Simulation summary

* SbVSe4 (P2/m): PBE+D3(BJ) lattice constant a 5.600 Å, lattice constant b 3.598 Å, lattice constant c 6.690 Å, density 6.023 g/cm³, mean distance to the nearest neighbour 2.540 Å, β of the conventional cell 92.29 °